Simulation summary

At the DFT (PBEsol) level, an NbOI2-type monolayer of TaOClBr (Cl above, Br below) (relaxed from a polar start) (remark: the same calculation in r2SCAN+rVV10 missed its lab check; it has no polar well) shows a polar displacement of the metals along the metal-oxygen chain axis of 0.000 Å.